Computed values

We ran HSE06 on a Bi-for-Mg substitution (Bi_Mg) in ordered Mg0.5Zn0.5SnAs2 (space group I-4) (on 1 of 5 sublattice sites) and found that its ΔE_sub is 2.90 eV.

When the (110) face of Mg5HfAg4 (space group P4/mmm) (8.9 Å thick film) is calculated with HSE06, the density of states N(E) averaged over approximately EF ± 0.2 eV is 0.448 states/eV per atom.

We ran SCAN+rVV10 on an As-for-Sb substitution (As_Sb) (next to 2 Sb and 4 Sn) in SnSb3 (space group Pmm2) (on 1 of 24 sublattice sites) (remark: doubtful: it includes the strain energy of another functional's geometry) and found that its ΔE_sub is 0.49 eV.

We ran mBEEF on the (001) face of VO (space group P4/nmm) (8.9 Å thick film) (remark: doubtful) and found that its surface energy γ is 0.20 J m⁻².

We ran r2SCAN on a neutral vacant Ta site (Va_Ta) in TaSi3C4 (space group Amm2) (32-atom supercell) and found that its density of states N(E) averaged over approximately EF ± 0.4 eV is 0.083 states/eV per atom.

We ran mBEEF on Se substituting for W in WP2 (space group Cmc21) (1 in 12) (remark: doubtful: it includes the strain energy of another functional's geometry) and found that its ΔE_sub is 4.15 eV.

When a film with its surfaces parallel to the (001) planes of FeCoNi (slab thickness of about 11 Å, indexed in the ordered cell, Fe atoms nearest the surface replaced with Mn) is calculated with HSE06, the work function Φ is 3.78 eV.

We ran optB88-vdW on a film with its surfaces parallel to the (001) planes of ScPdIn2 (slab thickness of about 11 Å, indexed in the ordered cell, In atoms nearest the surface replaced with Sn) and found that its work function Φ is 4.34 eV.